DFT results

[vdW-DF] monoclinic MgSbO₂F (space group P2₁/m), +1% uniaxial strain along [001]: strain energy per atom = 0.262 meV atom⁻¹, longitudinal stress in uniaxial tension (+) or compression (−) = 0.503 GPa